{"formula": "Co7NiP4", "sg": "Pm, #6", "xc": "PBE", "lattice constant a [Å]": 5.550, "lattice constant b [Å]": 3.499, "lattice constant c [Å]": 6.587, "β of the conventional cell [°]": 90.30}